| Crystal | Symmetry | Theory | Result |
|---|---|---|---|
| rhombohedral GaTi4Se8I | R3m | r²SCAN+rVV10 | bulk modulus K 19 GPa |
| Tl16La7UCl40 | Cm | r²SCAN+rVV10 | calculated density 5.43 g/cm³; decomposition energy (negative if stable) 0 meV/atom; cohesive energy per atom 4.00 eV per atom |
| triclinic Na4Fe5Ge4Si3O24 | P1 | r²SCAN+U | magnetization M 0.15 μ_B/atom |
| monoclinic Ti2VB8 | C2/m | r²SCAN | ΔEf -0.75 eV per atom |
| orthorhombic YCoGe2 | Cmcm | r²SCAN | calculated density 6.95 g/cm³; decomposition energy (negative if stable) 2 meV/atom; cohesive energy per atom 4.76 eV per atom; electronic density of states at the Fermi level N(EF) 0.43 per eV per atom |
| tetragonal Cu2CdSiSe4 | I-42m | r²SCAN | V/N 22.4 Å³/atom |
| triclinic BiAsO3 | P-1 | HSE06 | theoretical electronic band gap 3.51 eV |
| Nb2CCl2 | P-3m1 | r²SCAN+rVV10 | V/N 17.0 Å³/atom |
| orthorhombic BiAlS3 | Ama2 | r²SCAN+rVV10 | ΔEf -0.81 eV per atom |
| rhombohedral Mg3TeO6 | R-3 | HSE06 | theoretical electronic band gap 5.10 eV |
| trigonal Lu2O2Se | P-3m1 | r²SCAN | bulk modulus K 128 GPa |
| rhombohedral AuScS2 | R-3m | HSE06 | V/N 23.0 Å³/atom |